- Pt8Pb (I4/mmm): r2SCAN density 20.25 g/cm³, mean distance to the nearest neighbour 2.794 Å, lattice constant a 8.486 Å, lattice constant c 4.027 Å, mean distance from the Pb site to its 12 nearest neighbours 2.858 Å
- VTe2 (P63mc): r2SCAN+rVV10 density 6.393 g/cm³, mean distance to the nearest neighbour 2.719 Å, lattice constant a 3.668 Å, lattice constant c 13.65 Å, mean distance from the V site to its 6 nearest neighbours 2.719 Å
- GaSb3S2Se2Te2 (Cm): r2SCAN+D3(BJ) density 5.580 g/cm³, mean distance to the nearest neighbour 2.654 Å, lattice constant a 19.50 Å, lattice constant b 3.980 Å, lattice constant c 7.011 Å, β of the conventional cell 93.88 °
- Ta2Mo3 (C2/m): r2SCAN density 13.06 g/cm³, mean distance to the nearest neighbour 2.713 Å, lattice constant a 13.07 Å, lattice constant b 4.522 Å, lattice constant c 2.820 Å, β of the conventional cell 97.61 °